Simulation summary

crystal, symmetry, theory, density ρ [g/cm3], decomposition energy ΔEd (compound minus competing phases) [meV/atom], cohesive energy (E_coh) [eV atom⁻¹], total density of states (TDOS) at EF [per eV per atom]
TiGeSi, Cmcm, DFT-r2SCAN, 5.42, 55, 4.88, 0.23